Calculated properties

r2SCAN+U+rVV10 predicts that the rubidium lithium chromium iodide Rb2LiCrI6 (C2/m, no. 12) has a rms displacement along one axis at 0 K (Rb) of 0.067 Å, a rms displacement along one axis at 0 K (Li) of 0.111 Å, a rms displacement along one axis at 0 K (Cr) of 0.048 Å and a rms displacement along one axis at 0 K (I) of 0.050 Å. r²SCAN predicts that Cu2Al2Se3S (C2, no. 5) has a rms displacement along one axis at 0 K (Cu) of 0.054 Å, a rms displacement along one axis at 0 K (Al) of 0.052 Å, a rms displacement along one axis at 0 K (Se) of 0.042 Å and a rms displacement along one axis at 0 K (S) of 0.050 Å.